Calculated properties

LiCd2GaO4 (I-42m) by MACE-MPA-0 (machine-learned potential) -> lowest optical phonon frequency at Γ (imaginary shown as negative) 99.93 cm-1
AlGa3N3P (Cm) by PET-MAD-S 1.6 (machine-learned potential) -> longitudinal wave speed c_L in a polycrystal 7.350 km s⁻¹, transverse acoustic velocity v_T in polycrystalline form 4.151 km s⁻¹, Θ_D (elastic) 582.5 K